Computed values

crystal  space group  case  method  remark  result
reaction CC(O)CCHO* + O* → CC(O)CCO* + OH* on the Ir(100) surface  -  -  rev-vdW-DF2  this method missed its lab check; a much lower path may exist  ΔE‡ from the separately adsorbed reactants 1.43 eV
non-crystalline Si3N4 with 4.3 F and 4.3 NH terminations per nm²  -  Al atom (bonded to 2 C and Cl, and to N of the surface) of intact adsorbed AlMe2Cl, adsorbed at an areal density of 0.86/nm²  HSE06 ΔSCF on r²SCAN+rVV10 geometries  its lab check passed, but had no case like this; one small patch, and a learned potential made the glass; the surface is metastable, as it has a lower form; its calibration, in a metal, may not carry over  binding energy Eb of the aluminum 2p3/2 level with respect to the vacuum level of the surface without adsorbates (calibrated to one measured line) 77.74 eV
monoclinic HfO2  -  Ca at the Hf position neighboring Zr at the Hf position, net charge -2 e  r2SCAN  such values missed their lab check, which had only other elements  ΔEB(Hf 4f) w.r.t. perfect bulk (initial-state approx., 1 atom, 2.7 Å from defect center) -0.52 eV; ΔEB(Hf 4f) w.r.t. perfect bulk (initial-state approx., 1 atom, 3.1 Å from defect center) -0.59 eV
reaction cyclo[C(CH3)CH2CH2CHCH]* → MeCpH* + H* on Hf/N-terminated HfN(100)  -  MeCpH: 1-methylcyclopentadiene  optB88-vdW//rev-vdW-DF2  the same calculation in rev-vdW-DF2 missed its lab check  activation energy from the adsorbed reactant 1.17 eV
amorphous In-Ga-Zn-O (In:Ga:Zn = 1:3:2)  -  Ga atom (neighbours O at 1.83, 1.89 and 1.93 Å; H at 1.55 Å; nearest metal Ga at 3.11 Å; 1.55 Å from the defect) at an O vacancy with one H 3.8 Å away (charge -1; as H on metal; the missing O was bonded to 3 Ga; the metals nearest to the vacant site are Ga at 1.4 Å, In at 2.1 Å, Zn at 2.4 Å, Ga at 3.3 Å and Ga at 3.4 Å)  r2SCAN  such values missed their lab check; a learned potential made the glass; metals trap two of the electrons, and in HSE06 such forms are almost never as stable as charge +1  NQCC C_Q for Ga-71 -27.5 MHz; asymmetry parameter of the nuclear quadrupole interaction 0.38
strontium-doped Hf0.5Zr0.5O2, antipolar orthorhombic phase (Pbca), 3.12% of cation sites doped, 1.56% of oxygen sites vacant as compensation  -  epitaxially strained to the (001) plane of the polar phase at +3% biaxial strain, in its own lowest-energy orientation, single Zr16Hf15SrO63 SQS  HSE06 on r²SCAN+rVV10 geometries  not checked against measurements  calculated band gap Eg (counting any defect levels) 5.47 eV
Si(100)(2×1) with 0.5 ML NH2 and 0.5 ML H paired on each dimer, with NH2 confined to one side of the row  -  I atom (bonded to Si; accepting an H bond from N) of intact adsorbed SiH2I2, adsorbed at an areal density of 0.85/nm²  HSE06 ΔSCF on r²SCAN+rVV10 geometries  its lab check passed, but had no case like this; at best metastable, as a reacted form is lower  binding energy Eb of the iodine 3d5/2 level with respect to the vacuum level of the surface without adsorbates (calibrated to one measured line) 623.04 eV
HfO2/SiO2 gate stack on Si0.75Ge0.25(001) biaxially strained to Si  -  Ge atom (bonded to 1 B at 2.08 Å, 2 Si at 2.38 to 2.40 Å and 1 Ge at 2.43 Å; bonded to the added B; 1.7 Å into the Si0.75Ge0.25 from the Si0.75Ge0.25/SiO2 interface at the channel's lower face) at a Si dangling bond (backed by two Ge and one O) with B in place of the Si (charge 0; 0.9 Å into the Si0.75Ge0.25 from the Si0.75Ge0.25/SiO2 interface at the channel's lower face) in a stack  r²SCAN ΔSCF on HSE06 geometries  atoms' shifts narrowly missed their lab check; one small model of the interface; the alloy is an ordered stand-in  EB(Ge 2p) − ⟨EB⟩(Ge 2p inside defect-free Si0.75Ge0.25) -0.12 eV
amorphous SiO_x network with stoichiometry x = 1.5 (represented by Si44O66)  -  reaction Si-O + H2 → Si-H + H-O of one molecule with one Si-O bond, one selected typical bond of 1.63 Å, first shell of 3 O and 1 Si around the attacked Si and 2 Si around the departing O, whose bond angle is 146°  r²SCAN on r²SCAN+rVV10 geometries  the same calculation in r2SCAN+rVV10 missed its lab check on reaction energies; the glass is a bond-switching model  ΔE_rxn (vs. free molecule + empty glass, negative = favourable) 1.76 eV
zinc-blende ZnS  -  Na at the Zn position neighboring a S-site vacancy, net charge -1 e  r2SCAN  -  ⟨q_Bader⟩ over 3 Zn atoms at 2.4 Å from the defect centre 0.60 e; ⟨q_Bader⟩ over 3 S atoms at 3.2 Å from the defect centre -1.01 e; ⟨q_Bader⟩ over 6 S atoms at 3.8 Å from the defect centre -0.94 e; ⟨q_Bader⟩ over 2 Zn atoms at 4.0 Å from the defect centre 0.93 e; ⟨q_Bader⟩ over 3 S atoms at 4.6 Å from the defect centre -0.94 e; ⟨q_Bader⟩ over 3 Zn atoms at 5.0 Å from the defect centre 0.94 e
CCC(ads) on RuAl(110) with Al/Ru termination  -  -  rev-vdW-DF2  -  sum of net atomic Bader charges over the adsorbate -1.61 e; change in work function due to adsorption of one adsorbate per 1.01 nm² 0.20 eV; harmonic ν_max of the adsorbate 1415 cm-1
decomposition of adsorbed TaI2 to adsorbed TaI and adsorbed I on aluminum-terminated Al3Ta(110) with 17.2 preadsorbed aluminum atoms per square nanometer  -  simulation cell of 1.4 nm² in the surface plane  RPBE//rev-vdW-DF2  the surface itself rearranges; an adsorbed state may be short-lived; the products may have a lower form, or attract; the top lies below the separated reactants or products  reverse barrier height, Eb,rev, from products at infinite separation on the surface -0.18 eV
a free-standing (100) film of 6 cation layers cut from polar orthorhombic (Pca21) Hf0.5Zr0.5O2  -  polar axis c, Hf and Zr in alternate planes, at +3% biaxial strain, bare  r²SCAN+rVV10  not checked against measurements; it may have no barrier to the lower form; only metastable; the k-mesh can miss a band edge  electron affinity χ of the positively poled surface, referenced to the bulk conduction band minimum 3.10 eV
amorphous In-Ga-Zn-O (In:Ga:Zn = 5:1:3)  -  Ga atom (bonded to 4 O; 3.71 Å from the defect) at an O vacancy holding one H (charge +1; as H on metal; the missing O was bonded to 4 In; nearest metals In at 2.0 Å, In at 2.0 Å, In at 2.3 Å, In at 3.6 Å and In at 3.6 Å)  r2SCAN  such values missed their lab check; a learned potential made the glass  NQCC C_Q for Ga-71 -15.9 MHz; asymmetry parameter of the nuclear quadrupole interaction 0.61
hexagonal La2O3  P-3m1  Cr at the La position, charge +1, spin 1, about C3v symmetry, nucleus: La with 7 O at 2.33 to 2.69 Å, 3.38 Å from the atom with the most spin, mean of 3 alike  PBEsol on HSE06 geometries  hardly checked against measurements for such a metal; the isotropic part lacks core polarization  isotropic part of the ¹³⁹La hyperfine tensor 25.1 MHz; ¹³⁹La dipolar hyperfine term A_dip (A∥ = A_iso + 2A_dip) 1.66 MHz
hydroxylated wurtzite ZnO(0001), with 5.6 bridging OH per nm²  -  C atom (in C2H6Al; bonded to 3 H and Al; C-Al 2.02 Å) of reacted AlMe3 (split into C2H6Al (on O) and CH3 (on Zn)), coverage 0.92 per nm²  r²SCAN on r²SCAN+rVV10 geometries  the slab has an unscreened polarization field; other products may be lower  net Bader charge of the carbon atom in the ground state -0.61 e; Bader charge of C with the core hole (hole charge included) -1.33 e; gain in QTAIM electron population of the adsorbate due to the core hole (exaggerates the charge transfer) 0.16
hexagonal GaN  -  Ca at the Ga position neighboring F at the N position, lowest formation energy configuration for each q  DD-r²SCAN  not checked against measurements  lowest principal value of the defect elastic dipole, q = +1, Fermi energy at the valence-band maximum (expansion positive) 12.4 eV; intermediate principal value of the force dipole tensor (elastic dipole, positive for dilation of the crystal) in the +1 charge state, EF at the valence band top 19.3 eV; maximum eigenvalue of the elastic dipole tensor Pij for q = +1 and EF = E_VBM (positive = expansive) 20.7 eV
amorphous In-Ga-Zn-O (In:Ga:Zn = 1:4:1)  -  Ga atom (bonded to 4 O; 3.71 Å from the defect) at an O vacancy holding one H (charge +1; as H on metal; the missing O was bonded to 1 In, 2 Ga and 1 Zn; nearest metals Ga at 1.8 Å, In at 2.3 Å, Ga at 2.8 Å, Zn at 2.9 Å and Zn at 3.2 Å)  HSE06 on r²SCAN geometries  such values missed their lab check; a learned potential made the glass  NQCC C_Q for Ga-71 34.1 MHz
the aqueous oxidation of the Si-H bond of Si(OSiH3)2(SiH3)-H (a cluster model of silicon's native oxide) by H2O2 with F⁻  -  3 further explicit waters, etchant at 1 mol/L, its parts already together, multistep oxidation  ωB97M-V/SMD//B3LYP-D4  this method missed its lab check  ΔG‡(25 °C, largest rise from reactants or any earlier minimum) 89.2 kJ/mol; lg(k/s⁻¹) per bond from Eyring theory at 25 °C and c(preassociated etchant) = 1 mol/L -2.8
single Re atom on free-standing monolayer 1H-MoSe2 with a V_MoSe6 vacancy complex (one Mo and its six Se neighbours missing)  -  -  r²SCAN+rVV10  this method missed its lab check; includes a lasting relaxation of the sheet; the empty opening is metastable; a lower state that displaces an atom of the sheet isn't counted  E_sheet + E_free atom − E_sheet+atom at the most stable site 7.46 eV; most favourable site energy per Re atom relative to bulk Re 0.49 eV; energy relative to an adatom on the pristine sheet at its deepest site -6.15 eV
Mo substituting for Si at the coincidence interface of C54 TiSi2(001) with Si-terminated 3C-SiC(111)  -  one solute atom per 0.59 nm², matched at 3:7 surface cells, rotated by 10.7°, SiC strained by 1.6% and 1%, with a the shortest axis and c the longest  RPBE  the same calculation in r2SCAN missed its lab check; an idealized interface, with no sites tried inside the SiC; includes a transfer of charge that parted faces wouldn't have  Rice-Wang change in cleavage work per impurity atom (negative when embrittling), impurity left on the SiC side of the cleaved interface 2.74 eV
C vacancy near the interface of nitridated SiO2 with the polar faces of 4H-SiC  -  3.8 Å into the 4H-SiC from interface 1, the Si face, (0001), of 4H-SiC against nitrided SiO2, at a site bonded to 4 Si  HSE06  one site in one model; this method missed its lab check  E(+2/+1) − EV in terms of the 4H-SiC valence band edge 1.45 eV; energy of the 4H-SiC CBM above the +2/+1 transition level 1.69 eV; trap energy ET − EV for the +2/+1 transition, with respect to the a-SiO2 valence band 3.96 eV; (+2/+1) charge transition level below the CBM of amorphous SiO2 3.51 eV; E(+1/0) − EV in terms of the 4H-SiC valence band edge 1.58 eV; energy of the 4H-SiC CBM above the +1/0 transition level 1.55 eV
bare Rh(111) slab  -  surface Rh atom (bonded to 9 Rh, and to S of the adsorbate; 0.1 Å above the adsorbate-free surface's top heavy atom; one of 2 alike) beside intact adsorbed MeSH, adsorbed at an areal density of 1.01/nm²  r²SCAN ΔSCF on r²SCAN+rVV10 geometries  its lab check passed, but had no case like this; at best metastable, as a reacted form is lower  Rh 3d5/2 core-level binding energy (CLBE, Fermi-level reference, aligned to one measured peak) 307.11 eV; XPS chemical shift of Rh 3d5/2 from the substrate component -0.11 eV; Rh 3d5/2 core-level shift excluding final-state screening, relative to the same line of the substrate -0.25 eV; final-state contribution to the Rh 3d5/2 core-level shift relative to the substrate peak 0.14 eV
indium gallium oxide (amorphous, 1 In per 5 Ga)  -  O atom (bonded to 1 In and 2 Ga; 2.94 Å from the defect) at interstitial H (charge +1; as a hydroxyl; nearest metals Ga at 2.3 Å, Ga at 2.5 Å, In at 2.8 Å, Ga at 2.8 Å and In at 3.3 Å)  r2SCAN  not checked against measurements; a learned potential made the glass; includes a lasting rearrangement of the glass; without the cell's charged background, about 0.2 eV higher per unit of positive charge; with the core hole its sign may differ  initial-state O 1s core-level shift (CLS) from the mean O binding energy in the defect-free film -0.06 eV; initial-state ΔBE(O 1s) vs. the same atom without the defect 0.00 eV
monoclinic ZrO2  P21/c  Tc at the Zr position, charge 0, spin 3/2, about C1 symmetry, nucleus: O with 1 Tc at 1.97 Å and 2 Zr at 2.09 to 2.11 Å, 1.97 Å from the atom with the most spin  r²SCAN on HSE06 geometries  -  e²qQ/h for ¹⁷O -2.98 MHz; local spin population from Voronoi analysis 0.080 electrons
bare Cu(111) slab  -  Si atom (bonded to 3 O and C) of intact adsorbed SiMe(OMe)3, adsorbed at an areal density of 1.14/nm²  r²SCAN ΔSCF on r²SCAN+rVV10 geometries  its lab check passed, but had no case like this; the hole is probably overscreened in this small cell  Si 2p3/2 core-level binding energy (CLBE, Fermi-level reference, aligned to one measured peak) 102.72 eV
TiSi2(131) surface step SiH3Br(ad) → SiH2Br(ad) + H(ad) (Strukturbericht C54, Si/Ti-terminated, cell edges a < b < c)  -  -  optB88-vdW//rev-vdW-DF2  not checked against measurements  ΔE of reaction with adsorbates at infinite separation -0.31 eV
Zn on Hf's site near the interface of amorphous HfO2 on amorphous InGaZnO4  -  5.5 Å into the amorphous HfO2 from interface 2, at a site bonded to 7 O  HISS  one site in one model; a metastable level in HSE06; involves a charge at which the stack's own anions bond to each other; the same calculation in HSE06 missed its lab check  trap energy ET − EV for the 0/-1 transition, with respect to the a-InGaZnO4 valence band 2.91 eV
Si2N2O  Cmc21  Si2N2O-type (a > b > c), shear in the [110] direction on the (001) plane, remaining stresses relaxed to zero  r2SCAN  -  length of the most stretched Si–N bond at 31.5% shear strain 1.795 Å
W migration along the hcp Ru (10-13)[1-210] symmetric tilt GB  -  -  PBEsol  the same calculation in r2SCAN missed its lab check  total activation energy for diffusion along [1-210] 3.53 eV; total activation energy for diffusion along [30-3-2] 5.28 eV; activation energy difference relative to bulk diffusion, along the easiest direction -2.03 eV; ΔQ + E_seg for the direction of lowest activation energy, with ΔQ = Qgb − Q_bulk -2.34 eV
the first transition state in the aqueous oxidation of the Ge-Ge bond of GeH(OH)2-GeH3 (a cluster model of germanium) by H2SO5  -  3 further explicit waters, etchant at 1 mol/L, its parts already together, multistep oxidation; at this point: Ge-O forms  ωB97M-V/SMD//B3LYP-D4  -  Wiberg bond index (WBI) for the Ge-Ge bond to the departing group 0.94; charge of the central Ge in Knizia's intrinsic atomic orbital scheme 1.03 e; net atomic charge of the leaving Ge from IAO population analysis 0.31 e
OH-terminated amorphous InGaZnO4 (6.9 OH nm⁻²)  -  band of the Ga-O stretch of OH bonded to Ga and Hf (one mode per cell) at the reacting site after the step O-H* + HfCl4 → O-HfCl3* + HCl, lateral cell size 1.2 nm²  PBEsol  such values missed their lab check in r2SCAN+rVV10; one small patch, and a learned potential made the glass; the product may have lower forms  harmonic vibrational frequency 487 cm-1